formula	symmetry	method	remark	result
ScGeSe2I	I-4m2	PBEsol	-	volume 29.4 Å³/atom
rhombohedral MoHfCN	R3m, rhombohedral	PBE	doubtful: it includes the strain energy of another functional's geometry	energy of formation -0.74 eV/atom
tetragonal RbCuTiN₂	P4̄m2, tetragonal	PBEsol	-	mean electron mass 0.42 m_e
Cd2SSe	R3m	PBEsol	-	lowest optical phonon at the zone centre (negative if imaginary) 37.61 cm⁻¹